## orthorhombic calcium nickel arsenide (CaNiAs2) in No. 63
r2SCAN results
theoretical density: 5.52 g/cc
energy above the convex hull of competing phases: 38 meV per atom
E_coh: 3.88 eV atom⁻¹
D(E_F): 0.36 per eV per atom

## orthorhombic Th3GeSi4 in No. 38
r2SCAN results
theoretical density: 8.25 g/cc
energy above the convex hull of competing phases: 42 meV per atom
E_coh: 5.70 eV atom⁻¹
D(E_F): 0.66 per eV per atom

## orthorhombic Na2LiCaCuMo3O12 in No. 73
r2SCAN results
theoretical density: 4.11 g/cc
energy above the convex hull of competing phases: 59 meV per atom
E_coh: 5.23 eV atom⁻¹

## orthorhombic K2Li2SrNiAs2S2 in No. 51
r2SCAN results
theoretical density: 3.36 g/cc
energy above the convex hull of competing phases: 69 meV per atom
E_coh: 3.44 eV atom⁻¹

## K2SnS3 in Pnma
r2SCAN results
theoretical density: 2.81 g/cc
energy above the convex hull of competing phases: 34 meV per atom
E_coh: 3.35 eV atom⁻¹

## orthorhombic strontium indium sulfide in No. 66
r2SCAN+rVV10 results
theoretical density: 4.12 g/cc
E_coh: 4.07 eV atom⁻¹

## tetragonal Sc2Ni2Sn intermetallic in No. 127
r2SCAN results
theoretical density: 6.44 g/cc
energy above the convex hull of competing phases: 12 meV per atom
E_coh: 4.72 eV atom⁻¹
D(E_F): 0.70 per eV per atom

## orthorhombic ZrBS in No. 63
r2SCAN+rVV10 results
theoretical density: 5.16 g/cc
energy above the convex hull of competing phases: 286 meV per atom
E_coh: 6.27 eV atom⁻¹
D(E_F): 0.26 per eV per atom

## orthorhombic La2Pt intermetallic in No. 62
r2SCAN results
theoretical density: 8.50 g/cc
E_coh: 5.32 eV atom⁻¹

## hexagonal thulium ruthenium telluride (Tm6RuTe2) in No. 189
r2SCAN results
theoretical density: 9.93 g/cc
energy above the convex hull of competing phases: -1 meV per atom
D(E_F): 0.69 per eV per atom

## tetragonal lutetium nickel antimonide (Lu2NiSb2) in No. 115
r2SCAN results
theoretical density: 9.25 g/cc
energy above the convex hull of competing phases: 35 meV per atom
E_coh: 4.70 eV atom⁻¹
D(E_F): 0.15 per eV per atom

## tetragonal Ni2Sn intermetallic in No. 129
r2SCAN results
theoretical density: 9.20 g/cc
D(E_F): 0.47 per eV per atom

## cubic Mg2RhGa intermetallic in No. 225
r2SCAN+rVV10 results
theoretical density: 5.82 g/cc
energy above the convex hull of competing phases: 172 meV per atom
E_coh: 3.44 eV atom⁻¹
D(E_F): 0.37 per eV per atom

## orthorhombic Ir2SnAs4Te in No. 58
r2SCAN results
theoretical density: 8.95 g/cc
energy above the convex hull of competing phases: 126 meV per atom
E_coh: 4.26 eV atom⁻¹
D(E_F): 0.00 per eV per atom

## Rh8H7 in Fm-3m
PBEsol results
theoretical density: 11.06 g/cc
energy above the convex hull of competing phases: 43 meV per atom
D(E_F): 1.31 per eV per atom

## Ti6Hg2C5 in P63/mmc
r2SCAN+rVV10 results
theoretical density: 7.65 g/cc
energy above the convex hull of competing phases: 11 meV per atom
E_coh: 6.18 eV atom⁻¹
D(E_F): 0.32 per eV per atom